Computed values

When monoclinic HfO2 (space group P21/c) is calculated with vdW-DF (remark: doubtful: it includes the strain energy of another functional's geometry), the ΔEf is -3.72 eV per atom. Measurements on HfO2 (P21/c) find a formation enthalpy of -1113 kJ/mol (monoclinic, 298 K).
We ran OFR2 on NbO-type tungsten mononitride ((001) in-plane biaxial strain of -1%) and found that its N(E) within ~0.2 eV of EF is 0.278 states/eV per atom, its energy relative to the unstrained structure is 7.099 meV per atom and its mean in-plane stress σ∥ (positive = tensile) is -9.774 GPa.
We ran r²SCAN on lutetium scandium oxide (LuSc₃O₆) (space group #146) and found that its volume per atom is 12.1 Å³ per atom.
When the Zn-Pd-Cu compound ZnPd₂Cu (space group #225) ((110) in-plane biaxial strain of +1.6%) is calculated with WC, the N(E) within ~0.2 eV of EF is 0.183 states/eV per atom and the mean Fermi speed is 9.192 10⁵ m/s.